crystal & case & functional & remark & result \\
\hline
interstitial O at the asymmetric 40.5° grain boundary (5 -14 3)/(-5 -13 6) (Σ23) in bcc Mo & site ranked 1 of 86 from the most stable by a learned potential, 0.66 solute atoms per nm² & r2SCAN + Landauer transport & this method missed its lab check on pure metals' clean boundaries & change in specific resistance relative to the clean grain boundary 0.027 fΩ m²; AR 0.954 fΩ m²; average reflection probability R for electrons incident from the (5 -14 3) grain 54.1 %; average reflection probability R for electrons incident from the (-5 -13 6) grain 53.4 %; specific Landauer conductance (per unit area) 0.5633 ×10¹⁵ S/m² \\
underdense amorphous InGaZnO$_4$ of density 4.75 g/cm³ & O atom (bonded to 1 In and 2 Ga; 3.95 Å from the defect) at interstitial H (charge +1; as a hydroxyl; nearest metals Zn at 2.4 Å, In at 2.5 Å, Zn at 2.8 Å, Zn at 2.9 Å and Ga at 3.2 Å) & r²SCAN & such values missed their lab check; a learned potential made the glass; includes a lasting rearrangement of the glass & oxygen-17 quadrupolar coupling C_Q 6.13 MHz; η$_Q$ 0.39 \\
diamond-structure Si (Fd-3m) in which C replaces 1.56% of the atoms (N_C = 7.7×10²⁰ cm⁻³) & periodic neutral impurities, r2SCAN lattice of the undoped host, spin-orbit coupling neglected & r²SCAN & not checked against measurements & v$_{doped}$/v$_{undoped}$ (conduction band velocity, supercell folding corrected, at the filling level for one electron per dopant) 0.95; unfolded CB spectral weight at E$_F$ assuming 1 e⁻ per dopant 88 %; C-projected weight of the conduction band at the E$_F$ expected for one electron per dopant 2.8 %; replaced-atom character of the undoped conduction band at the energy corresponding to a filling of one electron per dopant 1.6 % \\
the reaction Ru(C6H6)(tmm)(g) + 2 CH3OH(g) → Ru(s) + 5 C2H4(g) + 2 CO(g) & tmm: trimethylenemethane & ωB97M(2) with measured sublimation enthalpies & the same calculation in ωB97M-V missed its lab check & Δ$_r$H(298 K) 2.14 eV \\